First-principles data

formula  symmetry  case  functional  result
ordered Zr0.25Ti0.75O2  No. 12  -1% (001) biaxial strain  DFT-LDA  unit cell dimension a 9.099 angstrom; length of lattice vector b 5.952 angstrom; c lattice constant 4.688 angstrom; ρ 4.747 g/cc; mean distance to the closest neighbouring atom 1.938 angstrom; minimum first-shell distance around Zr 2.054 angstrom
BiGeMg10  No. 5  +1.6% (001) biaxial strain  GGA-PBE  unit cell dimension a 11.17 angstrom; length of lattice vector b 5.576 angstrom; c lattice constant 9.475 angstrom; ρ 3.124 g/cc; mean distance to the closest neighbouring atom 3.070 angstrom; minimum first-shell distance around Bi 3.220 angstrom